formula  system  method  remark  log10 of the reaction probability per collision (250 °C)
clean TiN (100) facet  reaction Mo(C6H6)2 → C12H11Mo* + H* (by C-H scission, on the surface's metal atoms) at a full inhibitor layer of aniline (bound by aniline → C6H6N* + ½ H2; 4.5 per nm²), surface cell area 1.78 nm², p = 10 Pa  transition-state theory on optB88-vdW//r2SCAN+rVV10  not checked against measurements; a spectator ligand has slipped on or left its metal; a structure isn't fully relaxed; with estimated vibrations  -37.5